Calculated properties

crystal	space group	system	expt.	method	remark	result
hexagonal Co6MoTi	P-6m2	-	-	PBE	-	lattice parameter along the a axis 5.082 angstrom; cell parameter along the c axis 4.086 angstrom
PtS2	P-3m1	Cl substituting for S, under -0.8% of biaxial strain in the (0001) plane, 1 in 18	-	LDA	doubtful: it includes the strain energy of another functional's geometry	energy of substitution 0.53 eV
α-CsPbI3	Pm-3m	-	a = 6.289 Å (cubic perovskite)	PBEsol	-	lattice parameter along the a axis 6.262 angstrom; theoretical density 4.875 g/cm^3; average nearest-neighbor distance 3.390 angstrom; mean Pb–neighbor distance (6 nearest neighbors) 3.131 angstrom
monoclinic Hf3S4Se2	Cm	sheet, 1L	-	PBE	-	orientationally averaged effective hole mass (harmonic average) 0.201 m_e
(11-20) trigonal ordered Mg0.5Zn0.5O surface	P3m1	slab thickness = 6.6 Å	-	PBE	-	γ_surf 1.10 J m-2
Pt2S2SeTe	P3m1	neutral Pt-on-Se antisite, 24-atom cell, from the pure elements	-	r²SCAN+rVV10	doubtful: it includes the strain energy of another functional's geometry	E_f 0.88 eV
(001) monoclinic TiGe2O6 surface	C2	slab thickness = 17.3 Å	-	PBEsol+U	-	IP 8.04 eV
Ga4TeSeS2	P3m1	neutral H interstitial, 32-atom cell	-	PBE+D3(BJ)	-	largest displacement magnitude among host-lattice atoms 0.747 angstrom
(100) tetragonal Li3PS2Se2 surface	P-42_1m	slab thickness = 15.4 Å	-	SevenNet-l3i5 (machine-learned potential)	-	γ_surf 0.18 J m-2
ZrTiN2	R-3m	neutral O interstitial, 28-atom cell, from the pure elements	-	WC	doubtful: it includes the strain energy of another functional's geometry	E_f 0.71 eV
diamond (C)	-	-	smallest direct gap = 7.3 eV (diamond)	PBE0@PBE	-	theoretical lowest direct bandgap 7.589 eV
orthorhombic NiCoGe2	Pmn2_1	-	-	PBE	-	lattice parameter along the a axis 3.390 angstrom; lattice parameter b 5.334 angstrom; cell parameter along the c axis 5.957 angstrom
Ta2WS6	Cm	sheet, 1 layer	-	PBE+D3(BJ)	-	DOS within ~0.2 eV of EF 0.542 states/eV per atom
beta-Si3N4	P63/m	neutral Si vacancy, 28-atom cell	-	PBEsol	doubtful: the moment doesn't fit the electron count, so bands are partly filled on this k-mesh	net spin magnetization integrated over the cell 3.695 μB; maximum local spin moment 0.652 μB
(11-20) hexagonal NiCe2Si3 surface	P-6m2	slab thickness = 6.0 Å	-	MACE-MPA-0 (machine-learned potential)	-	γ_surf 1.27 J m-2
ordered Sc0.5In0.5N	-	(110) film, slab thickness ca. 9 Å, Miller indices {100} referred to the underlying cubic lattice	-	PBEsol	-	lattice parameter along the a axis 4.553 angstrom; lattice parameter b 4.607 angstrom; average nearest-neighbor distance 2.212 angstrom; distance between the outermost atomic planes 6.918 angstrom
Hf3SnGe2Si2O16	P1	-	-	PBEsol	-	heat of formation -2.56 eV atom⁻¹
(110) alpha-InCuSe2 surface	-	slab thickness = 8.3 Å	-	PBE+D3(BJ)	doubtful: it includes the strain energy of another functional's geometry	γ_surf 0.60 J m-2
(001) orthorhombic Cr2MoGe6 surface	C222	slab thickness = 20.0 Å	-	PBE	doubtful	average nearest-neighbor distance 2.538 angstrom; z_max − z_min of the slab's atomic positions 18.15 angstrom; shortest interatomic distance d_min 2.395 angstrom
monoclinic Al2GaN3	Pm	Ti(Ga) center (site 1 of 2), on 1 of 4 sublattice sites	-	PBE	-	lattice parameter along the a axis 5.465 angstrom; lattice parameter b 3.156 angstrom; cell parameter along the c axis 7.735 angstrom; mean dopant-site bond length (CN = 4) 1.981 angstrom; relative variation of the volume per atom 0.933 %
full-Heusler Pd2LiGe	-	Ge(Pd) (q = 0) center, simulation box of 32 atoms	-	LDA	-	DOS within ~0.4 eV of EF 0.374 states/eV per atom
rhombohedral In2NAs	R3m	-	-	PET-OMAD-S (machine-learned potential)	-	cell volume per atom 21.3 A^3/atom
orthorhombic Nb2TiZrB8	Cmmm	-	-	PBEsol	-	DOS within ~0.4 eV of EF 0.250 states/eV per atom; formation energy referenced to the P6/mmm phases of ZrNb3B8 and ZrTi3B8 -9.068 meV per atom
Ba3N	P-31m	neutral B interstitial, 24-atom cell	-	PBE	-	DOS within ~0.4 eV of EF 0.918 states/eV per atom